iron rhodium silicide FeRhSi$_{2}$ (space group P4/mmm, no. 123)
functional: MACE-MPA-0 (machine-learned potential)
formation energy: -0.5 eV/atom